Computed values

crystal & system & theory & min. Zr-Cl distance (centre to ligand) [Å] & center-to-ligand d_max(Zr–Cl) [Å] & central atom–ligand distance d(Zr–O) [Å] & smallest ∠(Cl–Zr–Cl) [°] & largest angle subtended at Zr by two Cl atoms [°] & min ∠Cl-Zr-O [°] \\
\hline
gaseous ZrCl3(hfac)⁺ & doublet, cation of: trichloro(hexafluoroacetylacetonato)zirconium & ωB97X-D3(BJ) & 2.270 & 2.445 & 2.043 & 64 & 114 & 92 \\